Simulation summary

formula, space group, case, theory, total energy per atom referenced to zero strain [meV per atom], uniaxial tensile stress (negative in compression) [GPa]
Zn4S3Te, "R3m, #160", "-4.5% strain along the [0001] axis, no transverse cell relaxation", r²SCAN, 18.72, -6.260